Simulation summary

Within r2SCAN+SOC, MnNi6Ga (P4/mmm) (-2.4% uniaxial strain along [001]) is found to have a computed band gap E_g of 0.00 eV.